Calculated properties

| Formula | Symmetry | Theory | Mean electron effective mass [electron masses] |
|---|---|---|---|
| Cs3Au2Br | Immm | r²SCAN | 0.58 |
| monoclinic Ca$_2$OClF | #12 | r²SCAN | 0.54 |
| orthorhombic CsBi$_2$CuS$_4$ | #36 | r2SCAN+rVV10 | 0.33 |
| orthorhombic YCuO$_3$ | #62 | r²SCAN | 1.50 |